Computed values

1. BaAgAs (P6_3/mmc), hydrogen at an interstitial site: DD-RSH-CAM (remark: further charges may be stable) transition level above valence band (+1/-1) 0.03 eV, transition level below conduction band (+1/-1) 0.67 eV